Computed values

Cs₁₈Br₁₉ (P2/m) by r2SCAN → magnetic moment 0.0 μB per atom